Ti<sub>2</sub>Ni<sub>3</sub>Cu in P-3m1, (11-20)-oriented surface, film 8.3 angstroms in thickness by EAM (force field) -> surface energy σ 1.63 J/m^2
TiTa<sub>2</sub>Se<sub>4</sub> in C2/m, (010)-oriented surface, film 8.5 angstroms in thickness by r²SCAN -> vacuum work function 4.32 eV
Hf<sub>6</sub>AgSb<sub>2</sub> in P-62m by r²SCAN -> mean atomic volume 21.4 A^3/atom
TaW<sub>2</sub>SnS<sub>8</sub>, Cl atom occupying a S lattice site (next to 3 W) in a sheet, 1-in-32 replacement by r²SCAN -> electronic DOS in a window of about ±0.4 eV centered on the Fermi energy 0.263 states/eV per atom
Ag<sub>2</sub>HfCl<sub>6</sub> in P-31m, two-dimensional (2D) nanosheet, thickness 1 layer by HISS+SOC -> computed smallest direct gap 4.994 eV
Sc2SbS in R3m, (11-20) surface, 7.4 Å film by r²SCAN -> vacuum work function 3.89 eV
Ba<sub>2</sub>EuReO<sub>6</sub> in Fm-3m, (110)-oriented surface, film 11.9 angstroms in thickness by PBEsol (remark: not the ground state) -> vacuum work function 2.82 eV
Ba<sub>2</sub>CaAg<sub>2</sub>S<sub>4</sub> in C2/m, (010)-oriented surface, film 8.1 angstroms in thickness by MACE-MPA-0 (machine-learned potential) -> surface energy σ 0.70 J/m^2
Fr2ScInBr6 in Fm-3m by TM -> computed largest energy gap near the Fermi level 2.289 eV, computed electronic gap between occupied and empty levels 2.289 eV
AgMnSe<sub>2</sub> in R3m, (11-20)-oriented surface, film 3.7 angstroms in thickness by r²SCAN (remark: not the ground state) -> vacuum work function 5.31 eV
InAu<sub>2</sub>Sb in P-6m2, (11-20)-oriented surface, film 4.3 angstroms in thickness by HSE06 (remark: doubtful: it includes the strain energy of another functional's geometry) -> surface energy σ 0.59 J/m^2
Hf2CSn in R-3m, V substituting for Hf, 1 in 14 by MACE-MPA-0 (machine-learned potential) -> substitution energy 1.09 eV